optB88-vdW//rev-vdW-DF2 run on the reaction MoO2Br2* + Si* → MoO2Br* + SiBr* on Si-terminated tetragonal MoSi2(112) (remark: the same calculation in rev-vdW-DF2 missed its lab check) finished: transition-state energy relative to the separately adsorbed reactants = 0.90 eV
r2SCAN meta-GGA run on amorphous InGaZnO4 of low density (4.75 g/cm³), Zn atom (bonded to 4 O; 3.69 Å from the defect) at interstitial H (charge +1; as a hydroxyl; nearest metals In at 2.6 Å, In at 2.6 Å, Zn at 3.7 Å, Zn at 3.7 Å and Zn at 3.8 Å) (remark: such values missed their lab check; a learned potential made the glass) finished: ⁶⁷Zn quadrupolar coupling constant C_Q = 23.5 MHz, asymmetry parameter η of the electric field gradient tensor = 0.14